Calculated properties

Q: What does r2SCAN+rVV10 give for intermetallic VAu3 (Pm-3m)?
A: The site magnetic moment (max.) is 2.70 Bohr magnetons, the saturation magnetization is 0.00 T, the magnitude of the spin polarisation of the Fermi-level density of states is 0.00 % and the E(lowest non-FM order) − E(FM) is -36.3 meV per magnetic atom.